Computed values

According to DFT-PBEsol, a 5-atom Sb cluster on bare Ge(100), with buckled dimers (p(2×2)) (lowest form found, unreacted with the surface) (remark: the same calculation in r2SCAN+rVV10 missed its lab check; may include a change of the surface itself) has an average binding energy per atom of the supported cluster, free-atom reference (positive = bound) of 3.29 eV and a ΔE of fission into supported clusters of size 3 and 2 of -0.21 eV.

According to DFT-PBEsol, a 2-atom Nb cluster on TiN(111), with a full layer of NH in the places of the next N (lowest form found, unreacted with the surface) (remark: the same calculation in r2SCAN+rVV10 missed its lab check; rests on an intact structure that is metastable against reacting with the surface; the program warned about an electronic state; an idealized termination) has an average binding energy per atom of the supported cluster, free-atom reference (positive = bound) of 5.90 eV.

At the DFT-PBEsol level, a 5-atom Sn cluster on monolayer WS2 (lowest form found, unreacted with the surface) (remark: the same calculation in r2SCAN+rVV10 missed its lab check; the program warned about an electronic state) shows an average binding energy per atom of the supported cluster, free-atom reference (positive = bound) of 2.80 eV.

According to HSE06+D3(BJ)//r²SCAN+rVV10, Re_6/ML-MoTe2 (ML = monolayer) (lowest-energy structure found, unreacted with the surface) (remark: the same calculation in r2SCAN+rVV10 missed its lab check; rests on an intact structure that is metastable against reacting with the surface; the program warned about an electronic state) has an average binding energy per atom of the supported cluster, free-atom reference (positive = bound) of 4.45 eV and a ΔE of fission into supported clusters of size 4 and 2 of 6.45 eV.

According to DFT-PBEsol, Nb_4 on the (101) surface of α-cristobalite SiO2 bearing 4.9 F atoms per nm² (lowest-energy structure found, unreacted with the surface) (remark: the same calculation in r2SCAN+rVV10 missed its lab check; rests on an intact structure that is metastable against reacting with the surface; the program warned about an electronic state) has an average binding energy per atom of the supported cluster, free-atom reference (positive = bound) of 4.44 eV.

At the rev-vdW-DF2 level, a supported Nb_4 cluster on NH2- and NH-covered β-Si3N4(10-10) (4.5 and 4.5 per nm², respectively) (lowest-energy structure found, unreacted with the surface) (remark: the same calculation in r2SCAN+rVV10 missed its lab check; rests on an intact structure that is metastable against reacting with the surface; the program warned about an electronic state) shows an average binding energy per atom of the supported cluster, free-atom reference (positive = bound) of 4.52 eV.

According to HSE06+D3(BJ)//r²SCAN+rVV10, a 4-atom Pd cluster on the bare, p(2×2)-reconstructed Si(100) surface with buckled dimers (lowest-energy structure found, unreacted with the surface) (remark: the same calculation in r2SCAN+rVV10 missed its lab check; rests on an intact structure that is metastable against reacting with the surface; the flat form isn't level) has an average binding energy per atom of the supported cluster, free-atom reference (positive = bound) of 3.95 eV and a ΔE of fission into supported clusters of size 2 and 2 of 0.63 eV.